Computed values

With DFT-PBE, we obtain for LiNa₃H₄ in No. 221 (remark: doubtful: it includes the strain energy of another functional's geometry) a mixing energy relative to LiH and NaH in the Fm3̄m structure of 43.44 meV per atom.